Calculated properties

We ran ωB97M(2) with measured sublimation enthalpies on the reaction Ru(acac)2(CO)2(g) + chd(g) → Ru(s) + cyclo[CH2CH2CH2CH2CHCH](g) + 3 C2H4(g) + 6 CO(g) (acac: acetylacetonate, chd: 1,3-cyclohexadiene) (remark: the same calculation in ωB97M-V missed its lab check) and found that its ΔH$_r$ at 298 K is 5.33 eV.